Formula; System; Method; Remark; κ_L at room temperature with 1 × 10¹⁷ defects/cm³ [W m-1 K-1]; Phonon heat conductivity for 1 × 10¹⁸ defects per cubic centimetre at room temperature [W m-1 K-1]; Phononic thermal conductivity at room temperature with 1 × 10¹⁹ defects per cubic centimetre [W m-1 K-1]; k_ph (300 K, defect conc. 1e20 cm⁻³) [W m-1 K-1]; Phonon thermal conductivity at room temperature and a defect density of 1 × 10²¹ cm⁻³ [W m-1 K-1]
bixbyite In2O3; point defect Na_In, C2 site of the In sublattice, net charge -2, ignoring scattering by free electrons and holes; r²SCAN + T-matrix and Boltzmann transport; "this method missed its lab check on dopants that give free carriers; the defect's scattering is probably a little low; the change in the bonds probably reaches beyond the atoms calculated"; 13.4; 13.4; 13.3; 12.2; 8.31